Simulation summary

When the La-Ni-Cu-Al compound LaNiCuAl5 [Imm2, no. 44] is calculated with r2SCAN, the shear modulus is 67.4 GPa, the Young's modulus is 165 GPa, the Poisson ratio is 0.22, the density is 4.77 g/cm³, the hydrostatic bulk modulus is 99.5 GPa and the universal anisotropy index is 0.14.
We ran r2SCAN on the Hf-Zr-Fe compound HfZr4Fe5 [P4/mmm, no. 123] and found that its shear modulus is 61.3 GPa, its Young's modulus is 159 GPa, its Poisson ratio is 0.29, its density is 8.55 g/cm³, its hydrostatic bulk modulus is 129 GPa and its universal anisotropy index is 0.81.
We ran r2SCAN+U on the barium yttrium iron oxide Ba2YFeO5 [P21/c, no. 14] and found that its shear modulus is 41.4 GPa, its Young's modulus is 106 GPa, its Poisson ratio is 0.28, its density is 5.51 g/cm³, its hydrostatic bulk modulus is 72.5 GPa and its universal anisotropy index is 0.84.
When the Ta-Ru-Rh-Pt compound TaRuRhPt [Pmmm, no. 47] is calculated with r2SCAN, the shear modulus is 176 GPa, the Young's modulus is 441 GPa, the Poisson ratio is 0.25, the density is 16.3 g/cm³, the hydrostatic bulk modulus is 298 GPa and the universal anisotropy index is 0.38.
We ran r2SCAN on the Hf-Mn-Rh compound Hf5Mn4Rh [P4/mmm, no. 123] and found that its shear modulus is 69.9 GPa, its Young's modulus is 178 GPa, its Poisson ratio is 0.27, its density is 12.2 g/cm³, its hydrostatic bulk modulus is 130 GPa and its universal anisotropy index is 0.07.
When the Mg-Au compound MgAu5 [C2/m, no. 12] is calculated with r2SCAN, the shear modulus is 23.8 GPa, the Young's modulus is 67.4 GPa, the Poisson ratio is 0.42, the density is 16.1 g/cm³, the hydrostatic bulk modulus is 135 GPa and the universal anisotropy index is 0.78.
When the barium bismuth fluoride BaBiF5 [C2/c, no. 15] is calculated with r2SCAN, the shear modulus is 23.2 GPa, the Young's modulus is 62.8 GPa, the Poisson ratio is 0.35, the density is 6.60 g/cm³, the hydrostatic bulk modulus is 69.9 GPa and the universal anisotropy index is 2.5.
When rubidium metaborate (RbBO2) [R-3c, no. 167] is calculated with r2SCAN, the shear modulus is 12.3 GPa, the Young's modulus is 32.9 GPa, the Poisson ratio is 0.33, the density is 3.30 g/cm³, the hydrostatic bulk modulus is 28.4 GPa and the universal anisotropy index is 1.1.
When the mercury zinc selenide HgZnSe2 [Pmn21, no. 31] is calculated with r2SCAN+rVV10, the shear modulus is 18.9 GPa, the Young's modulus is 51.2 GPa, the Poisson ratio is 0.35, the density is 6.91 g/cm³, the hydrostatic bulk modulus is 58.6 GPa and the universal anisotropy index is 0.32.
We ran r2SCAN+rVV10 on alpha-MoO3 [Pnma] and found that its shear modulus is 49.0 GPa, its Young's modulus is 116 GPa, its Poisson ratio is 0.18, its density is 4.83 g/cm³, its hydrostatic bulk modulus is 41.1 GPa and its universal anisotropy index is 2.8. In the lab, it shows a density of 4.71 g/cm³ (orthorhombic).
We ran r2SCAN on the Sc-Ga compound ScGa2 [Cmmm, no. 65] and found that its shear modulus is 60.0 GPa, its Young's modulus is 145 GPa, its Poisson ratio is 0.21, its density is 5.78 g/cm³, its hydrostatic bulk modulus is 81.8 GPa and its universal anisotropy index is 0.10.
When the Sc-Ni-Zn compound Sc6NiZn5 [Cmmm, no. 65] is calculated with r2SCAN, the shear modulus is 49.4 GPa, the Young's modulus is 125 GPa, the Poisson ratio is 0.26, the density is 5.05 g/cm³, the hydrostatic bulk modulus is 87.0 GPa and the universal anisotropy index is 0.90.
When the Lu-Pd-Ga compound LuPdGa2 [Cmcm, no. 63] is calculated with r2SCAN, the shear modulus is 57.1 GPa, the Young's modulus is 147 GPa, the Poisson ratio is 0.28, the density is 9.91 g/cm³, the hydrostatic bulk modulus is 113 GPa and the universal anisotropy index is 0.58.
When monoclinic Fe4Al13 is calculated with r2SCAN, the shear modulus is 84.8 GPa, the Young's modulus is 208 GPa, the Poisson ratio is 0.23, the density is 3.98 g/cm³, the hydrostatic bulk modulus is 126 GPa and the universal anisotropy index is 0.16. When it is measured, the density is 3.847 g/cm³ (monoclinic, single crystal).
When scheelite-type PbWO4 [I41/a] is calculated with r2SCAN, the shear modulus is 26.5 GPa, the Young's modulus is 71.1 GPa, the Poisson ratio is 0.34, the density is 8.36 g/cm³, the hydrostatic bulk modulus is 75.5 GPa and the universal anisotropy index is 0.77. In the lab, it shows a density of 8.46 g/cm³ (given as specific gravity) and a bulk modulus of 64 GPa (scheelite type, high-pressure unit-cell compression).
We ran r2SCAN on the Mn-Rh-Zn compound MnRh4Zn3 [Pmmm, no. 47] and found that its shear modulus is 83.2 GPa, its Young's modulus is 218 GPa, its Poisson ratio is 0.31, its density is 10.3 g/cm³, its hydrostatic bulk modulus is 191 GPa and its universal anisotropy index is 0.80.
When the silver tin selenide Ag2SnSe3 [Cmc21, no. 36] is calculated with r2SCAN+rVV10, the shear modulus is 10.4 GPa, the Young's modulus is 29.0 GPa, the Poisson ratio is 0.40, the density is 5.78 g/cm³, the hydrostatic bulk modulus is 48.7 GPa and the universal anisotropy index is 0.31. Measurements on Ag2SnSe3 (cubic) find a density of 7.05 g/cm³ (synthesized at 6.5 GPa and 1000 C, X-ray density).
We ran r2SCAN on cesium beryllium phosphate (CsBePO4) [Pnma, no. 62] and found that its shear modulus is 45.1 GPa, its Young's modulus is 112 GPa, its Poisson ratio is 0.25, its density is 3.96 g/cm³, its hydrostatic bulk modulus is 62.9 GPa and its universal anisotropy index is 1.3.
When the La-Pt-Au-Ga compound La2Pt3AuGa4 [P-4m2, no. 115] is calculated with r2SCAN, the shear modulus is 18.7 GPa, the Young's modulus is 53.3 GPa, the Poisson ratio is 0.43, the density is 11.2 g/cm³, the hydrostatic bulk modulus is 120 GPa and the universal anisotropy index is 6.1.
We ran r2SCAN+U on the barium molybdenum oxide BaMoO3 [C2221, no. 20] and found that its shear modulus is 47.9 GPa, its Young's modulus is 124 GPa, its Poisson ratio is 0.29, its density is 6.48 g/cm³, its hydrostatic bulk modulus is 95.7 GPa and its universal anisotropy index is 0.24. When BaMoO3 (cubic perovskite, Pm-3m) is measured, the shear modulus is 94 GPa and the density is 7.08 g/cm³ (theoretical density).
When Zr2ZnN [R-3m] is calculated with r2SCAN, the shear modulus is 74.5 GPa, the Young's modulus is 189 GPa, the Poisson ratio is 0.27, the density is 6.76 g/cm³, the hydrostatic bulk modulus is 135 GPa and the universal anisotropy index is 1.8.
We ran r2SCAN+rVV10 on K2Sr3Br8 [C2/m] and found that its shear modulus is 4.3 GPa, its Young's modulus is 11.9 GPa, its Poisson ratio is 0.36, its density is 3.16 g/cm³, its hydrostatic bulk modulus is 14.6 GPa and its universal anisotropy index is 0.85.
We ran r2SCAN on LaZrSbO6 [P-31c] and found that its shear modulus is 55.8 GPa, its Young's modulus is 147 GPa, its Poisson ratio is 0.32, its density is 5.69 g/cm³, its hydrostatic bulk modulus is 129 GPa and its universal anisotropy index is 0.72.
We ran r2SCAN+U on the zinc aluminum chromium oxide Zn3Al4Cr2O12 [C2/m, no. 12] and found that its shear modulus is 101 GPa, its Young's modulus is 261 GPa, its Poisson ratio is 0.29, its density is 4.88 g/cm³, its hydrostatic bulk modulus is 207 GPa and its universal anisotropy index is 0.53.
When the zirconium nickel aluminum antimonide Zr2Ni4AlSb [P-3m1, no. 164] is calculated with r2SCAN, the shear modulus is 75.5 GPa, the Young's modulus is 196 GPa, the Poisson ratio is 0.30, the density is 7.74 g/cm³, the hydrostatic bulk modulus is 159 GPa and the universal anisotropy index is 0.12.
We ran r2SCAN+rVV10 on C10H14Br2ClN [P-1, no. 2] and found that its shear modulus is 4.4 GPa, its Young's modulus is 11.7 GPa, its Poisson ratio is 0.34, its density is 1.94 g/cm³, its hydrostatic bulk modulus is 11.2 GPa and its universal anisotropy index is 5.6.
When the Nb-Pd-Pt-Al compound NbPdPtAl [P4mm, no. 99] is calculated with r2SCAN, the shear modulus is 82.6 GPa, the Young's modulus is 219 GPa, the Poisson ratio is 0.32, the density is 11.5 g/cm³, the hydrostatic bulk modulus is 207 GPa and the universal anisotropy index is 0.75.
When the Sc-Mg-Sn compound ScMg2Sn [P4/mmm, no. 123] is calculated with r2SCAN, the shear modulus is 46.9 GPa, the Young's modulus is 112 GPa, the Poisson ratio is 0.19, the density is 4.07 g/cm³, the hydrostatic bulk modulus is 60.7 GPa and the universal anisotropy index is 0.22.
We ran r2SCAN+rVV10 on the barium yttrium gold telluride BaYAuTe3 [P21/m, no. 11] and found that its shear modulus is 17.7 GPa, its Young's modulus is 45.9 GPa, its Poisson ratio is 0.30, its density is 6.81 g/cm³, its hydrostatic bulk modulus is 37.0 GPa and its universal anisotropy index is 1.4.
When SrCa4(PO4)3F [P63] is calculated with r2SCAN, the shear modulus is 49.2 GPa, the Young's modulus is 125 GPa, the Poisson ratio is 0.28, the density is 3.43 g/cm³, the hydrostatic bulk modulus is 92.9 GPa and the universal anisotropy index is 0.03.
When C5H15NO7P2 [P-1, no. 2] is calculated with r2SCAN+rVV10, the shear modulus is 9.7 GPa, the Young's modulus is 25.3 GPa, the Poisson ratio is 0.30, the density is 1.72 g/cm³, the hydrostatic bulk modulus is 20.8 GPa and the universal anisotropy index is 1.0.
We ran r2SCAN+U on MnVO3 [P-1] and found that its shear modulus is 67.7 GPa, its Young's modulus is 179 GPa, its Poisson ratio is 0.32, its density is 4.82 g/cm³, its hydrostatic bulk modulus is 163 GPa and its universal anisotropy index is 0.44.